Computed values

formula; space group; system; method; remark; surface formation energy [J m-2]
PtCu4Ga; P-3m1; (11-20) face, 4.1 Å thick; r2SCAN meta-GGA; -; 1.35
Y5PtAu4; P4/mmm; (101) face, 13.9 Å thick; r2SCAN meta-GGA; -; 1.29
La3NiSn; P6_3/mmc; (10-10) face, 6.4 Å thick; r2SCAN meta-GGA; -; 0.63
Sc2ZrN2; R-3m; (11-20) face, 9.6 Å thick; HSEsol; doubtful: it includes the strain energy of another functional's geometry; 2.28
PtAuAg2; R-3m; (11-20) surface, 5.6 Å film; EAM (force field); -; 1.44
WP4; C2/c; (001) surface, 5.4 Å film; PET-MAD-S 1.6 (machine-learned potential); -; 1.09
Na3Ca2BiO6; Fddd; (001) face, 5.0 Å thick; MACE-MPA-0 (machine-learned potential); -; 0.93
SrNiF6; R-3m; (11-20) face, 10.7 Å thick; HSE06 hybrid DFT; -; 0.19
WPt4Cu3; I4/mmm; (100) face, 9.7 Å thick; HSE06 hybrid DFT; doubtful: it includes the strain energy of another functional's geometry; 2.22
Na3AuO2; P42/mnm; (100) surface, 9.7 Å film; DFT (PBEsol); -; 0.53
Fe3Ni; R-3m; (0001) surface, 4.0 Å film; r2SCAN meta-GGA; -; 2.64
Na3Tl2Br5; C2/m; (100) face, 12.6 Å thick; r2SCAN meta-GGA; -; 0.23
SrCrO4; I4_1/a; (001) face, 12.3 Å thick; DFT (PBEsol); -; 0.40
PtAuCuIn; I-4m2; (100) surface, 9.9 Å film; r2SCAN meta-GGA; -; 1.27
SrAuP; Immm; (100) face, 6.4 Å thick; PET-OMat-S (machine-learned potential); -; 0.74
Hf2CuGe; P2_1/m; (010) face, 11.2 Å thick; HSEsol; doubtful: it includes the strain energy of another functional's geometry; 2.21
WMo; P4/nmm; (100) surface, 6.7 Å film; N12; doubtful: it includes the strain energy of another functional's geometry; 3.42
CrFeSi; F-43m; (110) face, 13.1 Å thick; DFT-LDA; doubtful: it includes the strain energy of another functional's geometry; 3.14
MnFe2Co3; Cmmm; (010) surface, 4.0 Å film; SOGGA; doubtful: it includes the strain energy of another functional's geometry; 2.70
Pt4NiAg; P4/mmm; (110) face, 3.9 Å thick; DFT (PBEsol); -; 2.20
ZrNi3Zn2; P-3m1; (10-10) face, 3.6 Å thick; r²SCAN+rVV10; -; 2.09
CoCrO4; Cmcm; (110) surface, 4.5 Å film; DFT (PBEsol); doubtful; 0.50
PdSeI2; P-1; (110) face, 10.7 Å thick; DFT (PBEsol); -; 0.09
pyrite-type GeN2; -; (001) face, 11.7 Å thick; HISS; doubtful: it includes the strain energy of another functional's geometry; 2.02
Pb2HgF6; Immm; (001) face, 12.2 Å thick; HISS+SOC; doubtful: it includes the strain energy of another functional's geometry; 0.19
Pb3CdS2Se2; R-3m; (11-20) surface, 8.3 Å film; DFT (PBEsol); -; 0.32
Ca4Mg; I4/m; (110) face, 6.8 Å thick; HISS; doubtful: it includes the strain energy of another functional's geometry; 0.48
Be2Hf; P6/mmm; (11-20) face, 15.1 Å thick; DFT-LDA; doubtful: it includes the strain energy of another functional's geometry; 2.81
Co3PdNi2; P4/mmm; (110) face, 5.3 Å thick; EAM (force field); -; 1.87
YNiZn3; P21/m; (010) surface, 8.0 Å film; vdW-DF; doubtful: it includes the strain energy of another functional's geometry; 1.40
Ti3TaC2N2; R-3m; (11-20) face, 7.6 Å thick; DFT (PBEsol); -; 3.39
Ba7Sr4Ca; P-3m1; (10-10) face, 17.5 Å thick; PET-MAD-S 1.6 (machine-learned potential); -; 0.40